DFT results

| Crystal | Symmetry | Method | Remark | ΔHf [eV/atom] |
|---|---|---|---|---|
| hexagonal GaAgLa | P63/mmc, No. 194 | OFR2 | doubtful: it includes the strain energy of another functional's geometry | -0.49 |
| Ru2AgNiAl4 | P4mm | DFT-HSE06 | - | -0.66 |
| Zr2FeSi2 | C2/m | MS0 | doubtful: it includes the strain energy of another functional's geometry | -0.73 |
| tetragonal TlPd2Pt | P4/mmm, No. 123 | DFT-PBEsol | - | -0.14 |